Simulation summary

Nb2CrFeRu2 (C2/m, #12)
functional: r²SCAN
remark: doubtful: it includes the strain energy of another functional's geometry
energy of mixing from Nb2CrFe3 and Nb2CrRu3 in the R-3m structure: -71.18 meV/atom